DFT results

rhombohedral Bi3ScS6 [#148] | Boltzmann equation in r2SCAN+rVV10 | wave-like tunneling fraction of the lattice thermal conductivity at 300 K from the Boltzmann transport equation with r2SCAN 24.00 % | κph anisotropy ratio (max/min, 300 K, r2SCAN-BTE) 1.14 | smallest principal value of the lattice thermal conductivity tensor at 300 K from the Boltzmann transport equation with r²SCAN 1.25 W m-1 K-1 | r2SCAN BTE mode-averaged phonon linewidth normalized by frequency at 300 K 5.40 % | isotropic average of the lattice thermal conductivity tensor at 300 K (Boltzmann transport, r2SCAN meta-GGA) 1.36 W m-1 K-1